DFT results

We ran r2SCAN on Al₃Ag₂IrZrHf₂ (Amm2) and found that its calculated E_gap is 0.00 eV.
We ran HSE06 on Mg₆GeO₈ (Fm-3m) and found that its calculated E_gap is 6.18 eV.